First-principles data

We ran a collision-limit estimate on ωB97M-V//PBE0-D3(BJ) on the gas-phase reaction GaCl2(OiPr) → GaCl2 + OiPr (remark: not checked against measurements) and found that its log10 of the upper-bound first-order rate constant (s⁻¹) in the high-pressure limit at 200 °C is -20.4, its log10 of the upper-bound first-order rate constant (s⁻¹) in the high-pressure limit at 300 °C is -13.4 and its log10 of the upper-bound first-order rate constant (s⁻¹) in the high-pressure limit at 400 °C is -8.5. We ran a collision-limit estimate on r2SCAN-D4//PBE0-D3(BJ) on the gas-phase reaction GeCl3(OtBu) → GeCl2(OtBu) + Cl (remark: not checked against measurements) and found that its log10 of the upper-bound first-order rate constant (s⁻¹) in the high-pressure limit at 200 °C is -23.0, its log10 of the upper-bound first-order rate constant (s⁻¹) in the high-pressure limit at 300 °C is -16.0 and its log10 of the upper-bound first-order rate constant (s⁻¹) in the high-pressure limit at 400 °C is -11.1. We ran a collision-limit estimate on r2SCAN-D4//PBE0-D3(BJ) on the gas-phase reaction SiF3(hmds) → SiF3 + hmds (hmds: bis(trimethylsilyl)amido) (remark: not checked against measurements) and found that its log10 of the upper-bound first-order rate constant (s⁻¹) in the high-pressure limit at 200 °C is -33.0, its log10 of the upper-bound first-order rate constant (s⁻¹) in the high-pressure limit at 300 °C is -23.6 and its log10 of the upper-bound first-order rate constant (s⁻¹) in the high-pressure limit at 400 °C is -17.1. We ran a collision-limit estimate on ωB97M-V//PBE0-D3(BJ) on the gas-phase reaction Ta(NtBu)Me3 → Ta(NtBu)Me2 + Me (remark: not checked against measurements) and found that its log10 of the upper-bound first-order rate constant (s⁻¹) in the high-pressure limit at 200 °C is -19.0, its log10 of the upper-bound first-order rate constant (s⁻¹) in the high-pressure limit at 300 °C is -12.5 and its log10 of the upper-bound first-order rate constant (s⁻¹) in the high-pressure limit at 400 °C is -7.8.